Simulation summary

Calculations on Nb₇B₆S [C2, #5] (middle pair) with DFT-PBEsol (remark: doubtful) yield an interaction energy of the pair (negative for attraction) of 0.355 eV.
Calculations on CoZn₅Ti₆N₂ [Cm, #8] (dopants on nearby sites) with MACE-MPA-0 (machine-learned potential) yield an interaction energy of the pair (negative for attraction) of -0.348 eV.
With DFT-HSE06, we obtain for Mg9AlPd4Cu2 [P1] (close pair) (remark: doubtful: it includes the strain energy of another functional's geometry) an interaction energy of the pair (negative for attraction) of 0.055 eV.
Calculations on BeMg₇C₁₆ [Immm, #71] (two widely spaced dopants) with HISS (remark: doubtful: it includes the strain energy of another functional's geometry) yield an interaction energy of the pair (negative for attraction) of 1.644 eV.
With rev-vdW-DF2, we obtain for Ca4LaY3Te7S [Cm] (far pair) (remark: doubtful: it includes the strain energy of another functional's geometry) an interaction energy of the pair (negative for attraction) of 0.065 eV.
With r²SCAN+D3(BJ), we obtain for AlNb₇B₆ [C2, #5] (middle pair) (remark: doubtful: it includes the strain energy of another functional's geometry) an interaction energy of the pair (negative for attraction) of -0.618 eV.
With PET-MAD-S 1.6 (machine-learned potential), we obtain for Al₇Ag₃Y₃Ge [Cm, #8] (dopants on nearby sites) an interaction energy of the pair (negative for attraction) of 0.141 eV.
Calculations on Pd₉Co₁₉Fe₂ [P321, #150] (two widely spaced dopants) with CHGNet 0.3.0 (machine-learned potential) yield an interaction energy of the pair (negative for attraction) of 0.008 eV.